Simulation summary

formula & space group & theory & shear modulus [GPa] & Young's modulus [GPa] & Poisson ratio & density [g/cm³] & hydrostatic bulk modulus [GPa] & universal anisotropy index \\
\hline
CdBa$_2$B$_6$O$_{12}$ & R$\bar{3}$, no. 148 & r2SCAN & 26.4 & 69.4 & 0.32 & 4.18 & 54.7 & 4.1 \\
MoNa$_3$O$_3$N & Pmn2$_1$, no. 31 & r2SCAN & 16.8 & 44.8 & 0.34 & 3.00 & 43.3 & 0.43 \\